First-principles data

r²SCAN on HSE06 geometries predicts that a vacancy of O next to a vacancy of Ti in rutile TiO2 (space group P42/mnm) (charge -1, spin 1/2, about C1 symmetry, nucleus: Ti with 6 O at 1.75 to 2.14 Å, 1.98 Å from the atom with the most spin) (remark: this charge is never the stable one; in a test radical the isotropic part was over 25% off the all-electron value) has an isotropic part of the ⁴⁷Ti hyperfine tensor of 6.50 MHz and an axial component of the ⁴⁷Ti hyperfine tensor, (A∥ − a<sub>iso</sub>)/2 of 0.26 MHz.